DFT results

compound; case; functional; remark; adsorption energy (negative if bound) [eV]
H2S adsorbed on α-quartz SiO2(10-10) with 7.6 vicinal silanols per nm²; adsorbed without dissociation, 0.76/nm²; HSE06-D3//r²SCAN+rVV10; the same calculation in r2SCAN+rVV10 missed its lab check; -0.40
adsorption system of WF6 on hydroxylated Al2O3(0001) (α phase), 15.3 bridging OH nm^-2; adsorbed without dissociation, 0.73/nm²; rev-vdW-DF2//r²SCAN+rVV10; "not checked against measurements; a bond of the surface opens"; -0.64
EtNH2 adsorbed on Si(100)-(2×1), with one Cl on each dimer atom; coverage 0.85 per nm², intact; ωB97M-V//r²SCAN+rVV10; not checked against measurements; -0.58
hexafluorobutadiene adsorbed on fluorinated monoclinic HfO2(-111), with 18.3 F per nm²; adsorbed without dissociation, 0.76/nm²; HSE06-D3//r²SCAN+rVV10; "not checked against measurements; the surface is metastable, as it has a lower form"; -0.51